According to strained cells' levels (r2SCAN, without spin-orbit coupling), orthorhombic CuTcO₄ [Cmcm] (temperature: 600, bands: hse06, carriers: holes, doping: 19) has a valence-band deformation potential of 0.9 eV.